{"formula": "ZnGa4P4S", "sg": "R3m", "xc": "the study of doping limits (r2SCAN, against HSE06's band edges)", "n-type doping limit below the CBM [eV]": 0.848, "p-type Fermi-level pinning energy above the valence-band maximum [eV]": 0.07}
{"formula": "CdInAsS", "sg": "Pmn21, No. 31", "xc": "the study of doping limits (r2SCAN, against HSE06's band edges)", "n-type doping limit below the CBM [eV]": -0.767}
{"formula": "Cu2CdGeTe3S", "sg": "Cm, No. 8", "xc": "the study of doping limits (r2SCAN+rVV10, against HSE06's band edges)", "n-type doping limit below the CBM [eV]": 0.32, "p-type Fermi-level pinning energy above the valence-band maximum [eV]": -0.14}
{"formula": "HgZn2S3", "sg": "Cc", "xc": "the study of doping limits (r2SCAN+rVV10, against HSE06's band edges)", "n-type doping limit below the CBM [eV]": 0.13, "p-type Fermi-level pinning energy above the valence-band maximum [eV]": -0.12}
{"formula": "Ag2HgGeTe3Se", "sg": "Cm, No. 8", "xc": "the study of doping limits (r2SCAN+rVV10, against HSE06's band edges)", "n-type doping limit below the CBM [eV]": 0.09, "p-type Fermi-level pinning energy above the valence-band maximum [eV]": 0.05}
{"formula": "Tl2SnSe4", "sg": "Ama2, No. 40", "xc": "the study of doping limits (r2SCAN, against HSE06's band edges)", "n-type doping limit below the CBM [eV]": 0.35, "p-type Fermi-level pinning energy above the valence-band maximum [eV]": 0.66}
{"formula": "ordered Mg0.6Hg0.4Se", "sg": "I-4m2, No. 119", "xc": "the study of doping limits (r2SCAN+rVV10, against HSE06's band edges)", "n-type doping limit below the CBM [eV]": -0.22, "p-type Fermi-level pinning energy above the valence-band maximum [eV]": 0.15}
{"formula": "ordered AgIn0.5Ga0.5TeSe", "sg": "C2, No. 5", "xc": "the study of doping limits (r2SCAN, against HSE06's band edges)", "n-type doping limit below the CBM [eV]": 0.05, "p-type Fermi-level pinning energy above the valence-band maximum [eV]": 0.07, "doping limit (lesser of n-type and p-type) [eV]": 0.05}
{"formula": "AgHg2GaTe4", "sg": "I-42m", "xc": "the study of doping limits (r2SCAN, against HSE06's band edges)", "n-type doping limit below the CBM [eV]": -0.25, "p-type Fermi-level pinning energy above the valence-band maximum [eV]": 0.15, "max(n-type doping limit below CBM, p-type doping limit above VBM) [eV]": 0.15}
{"formula": "AgIn2SbTe2", "sg": "I-4m2", "xc": "the study of doping limits (r2SCAN+rVV10, against HSE06's band edges)", "n-type doping limit below the CBM [eV]": -0.19, "p-type Fermi-level pinning energy above the valence-band maximum [eV]": 0.16, "doping limit (lesser of n-type and p-type) [eV]": -0.19}
{"formula": "Sn4Se3S", "sg": "Pmn21", "xc": "the study of doping limits (r2SCAN+rVV10, against HSE06's band edges)", "n-type doping limit below the CBM [eV]": 0.325, "p-type Fermi-level pinning energy above the valence-band maximum [eV]": -0.52}
{"formula": "AgCdAlTe3", "sg": "Cm", "xc": "the study of doping limits (r2SCAN, against HSE06's band edges)", "n-type doping limit below the CBM [eV]": 0.44, "p-type Fermi-level pinning energy above the valence-band maximum [eV]": -0.02}